First-principles data

| Crystal | Case | Theory | Remark | E_seg, 9th → 4th layer, under a dimer row (negative if favorable) [eV] | E_seg, 9th → 6th layer (negative if favorable) [eV] |
|---|---|---|---|---|---|
| clean Si(001)-2×1 whose outermost atomic layer is Sb | neutral S atom on Si's site, in-plane supercell area 2.36 nm² | RPBE//r2SCAN+rVV10 | r2SCAN+rVV10 missed its lab check; may include the trapping of the dopant's carrier | 0.11 | -0.03 |